Crystal, Space group, Theory, Intensity reflection coefficient at 450 nm [%], Intensity reflection coefficient at 550 nm [%], Intensity reflection coefficient at 633 nm [%], Intensity reflection coefficient at 650 nm [%]
Rh12IrPt3, "P4/mmm, tetragonal", r²SCAN, 77, 81, 82, 82
Ni5RuZn4, "P4/mmm, tetragonal", r²SCAN, 58, 64, 65, 65
MoNi2Rh, "Pmmn, orthorhombic", r²SCAN, 68, 67, 67, 67
ZrTiN2, "R-3m, rhombohedral", r²SCAN, 42, 79, 87, 88
Ta2V3Ga, "R-3m, rhombohedral", r²SCAN, 53, 60, 59, 59
Y6SiP2S3, "C2/m, monoclinic", r²SCAN, 27, 26, 28, 28
Sr2Au3Sn4Bi, "P-4m2, tetragonal", r²SCAN, 57, 57, 58, 58
IrO3, R-3c, r²SCAN, 51, 41, 39, 40
LaPd9Cu3, "C2/m, monoclinic", r²SCAN, 53, 54, 56, 57
Sc5Pd4Pt, "P4/mmm, tetragonal", r²SCAN, 20, 42, 60, 63
Hf4C2BiSe, "P-6m2, hexagonal", r²SCAN, 44, 53, 53, 54
Hf2CuC, "Cmcm, orthorhombic", r²SCAN, 41, 48, 50, 51
LaPt3Ge, "P4mm, tetragonal", r²SCAN, 49, 52, 58, 59
LaZn7Al5, "Imm2, orthorhombic", r²SCAN, 73, 74, 76, 76
Ba2Au6GaSi, Fm-3m, r²SCAN, 37, 28, 49, 53
Y3Mg3NiPt2, "P-62m, hexagonal", r²SCAN, 56, 62, 55, 53